First-principles data

When an O atom (bonded to 3 Ti at 2.08 to 2.16 Å, 1 Al at 2.11 Å and 1 Hf at 2.15 Å; bonded to the added Al; 1.2 Å outside the electrode's outer plane that the polarization points towards) at Al on N's site (in the electrode's outer plane that the polarization points towards) in a stack of orthorhombic Hf$_{0.5}$Zr$_{0.5}$O$_{2}$ sandwiched between two TiN(111) electrodes with 5.6 extra O/nm² is calculated with r2SCAN (remark: one small model of the interface; the oxide has a head-to-head domain wall; includes a wider rearrangement of the stack; atoms move off their sites), the Bader charge of O (ground state) is -1.50 e.